HfPt2S6, sheet by r2SCAN meta-GGA → electron affinity 4.68 eV